Simulation summary

Task: estimate the r2SCAN result for NaV$_2$F$_6$ in P4$_2$/mnm.
Answer: E$_{hull}$ (compound itself excluded from the hull) -23 meV atom⁻¹ and N(E$_F$) 0.32 per eV per atom

Task: estimate the an optimally tuned hybrid (PBE-based) result for SiBPO$_6$ in P2$_1$2$_1$2$_1$.
Answer: theoretical lowest direct band gap minus fundamental band gap from the optimally tuned hybrid 0.00 eV, tuned short-range exact-exchange admixture 39.1 % and Wannier function spread (tuning orbital) 1.18 Å²

Q: What does PBE give for La$_2$HfN$_3$F in P4/nmm?
A: The theoretical minimum direct energy gap is 1.21 eV.

Q: What does a study of an altermagnet's splitting in HSE06 (with r²SCAN+U's k-mesh correction) give for Mn$_2$TiO$_2$F$_4$ in P4$_2$nm?
A: The HSE06 mean altermagnetic band splitting is 0.058 eV.

Q: What does r2SCAN give for CoCu$_2$Be$_2$ in P4/mmm?
A: The cell volume per atom is 10 Å3/atom.

Task: estimate the PBE result for Zr$_2$ZnGa$_6$ in Pmmm (NM calculation).
Answer: modulus of rigidity (G) 34 GPa and elastic modulus 90 GPa

Task: estimate the r2SCAN result for LiFeAs in P63mc.
Answer: net spin moment 0.0 Bohr magnetons per atom

Task: estimate the r2SCAN result for LaCdSbO in P4/nmm.
Answer: theoretical minimum direct energy gap 1.11 eV